Simulation summary

Compound, Symmetry, Case, Functional, Remark, Result, measured
rhombohedral Pb₃Ge₇, R3m, -, rev-vdW-DF2, -, electronic DOS in a window of about ±0.2 eV centered on the Fermi energy 0.171 states/eV per atom, -
SnZrSe₂Te₂, -, freestanding sheet, DFT (PBEsol), doubtful, electronic DOS in a window of about ±0.2 eV centered on the Fermi energy 0.217 states/eV per atom, -
CsCl-type LiMg, -, at 1.5 gigapascals, revPBE, -, electronic DOS in a window of about ±0.2 eV centered on the Fermi energy 0.413 states/eV per atom; Fermi velocity averaged over the Fermi surface 9.241 10⁵ m/s, -
hexagonal TaN, P6₃/mmc, "under biaxial strain of -4.5% in the (0001) plane, other dimensions fixed", optB88-vdW, -, electronic DOS in a window of about ±0.2 eV centered on the Fermi energy 0.193 states/eV per atom; Fermi velocity averaged over the Fermi surface 5.885 10⁵ m/s; strain energy per atom 122.0 meV atom⁻¹; mean biaxial stress (tension positive) -45.00 GPa, -
D022 VPt₃, -, "under uniaxial strain of -3% in the [110] direction, other dimensions fixed", DFT (PBEsol), -, electronic DOS in a window of about ±0.2 eV centered on the Fermi energy 0.899 states/eV per atom; Fermi velocity averaged over the Fermi surface 3.231 10⁵ m/s; spin polarization P close to the Fermi level 23.82 %; max. atomic spin moment m_s 0.467 μ_B; stress along the uniaxial loading direction (positive for tension) -17.36 GPa, "unstrained VPt3 (phase not stated): ordered moment 1 μB (for V, 1.7 K, atomically ordered)"
SrNi2As2, I4/mmm, -, DFT-LDA, -, electronic DOS in a window of about ±0.2 eV centered on the Fermi energy 0.538 states/eV per atom, -
CdSn3Se4, P4mm, -, rev-vdW-DF2, doubtful, electronic DOS in a window of about ±0.2 eV centered on the Fermi energy 0.232 states/eV per atom, -
Zr3CN, R-3, +0.8% uniaxial strain along [0001], r2SCAN meta-GGA, -, electronic DOS in a window of about ±0.2 eV centered on the Fermi energy 0.687 states/eV per atom; strain energy per atom 0.850 meV atom⁻¹; stress along the uniaxial loading direction (positive for tension) 2.358 GPa, -